Simulation summary

(001) face of monoclinic HfO2, reconstructed while bare and then modified by O-to-S exchange at 11.4 per nm², recoil ejection of S from the surface, T = 0 K, cell area A = 1.06 nm², E_recoil = 10.09 eV, outward and ⊥ surface, S bound to 6 substrate Hf atoms, height −1.84 Å relative to the topmost atom, single trajectory by r2SCAN molecular dynamics -> force pulling the S atom back toward the surface at 72.79 fs 1.25 eV/Å, force pulling the S atom back toward the surface at 96.79 fs 0.62 eV/Å, force pulling the S atom back toward the surface at 129.79 fs 0.23 eV/Å, force pulling the S atom back toward the surface at 171.79 fs 0.10 eV/Å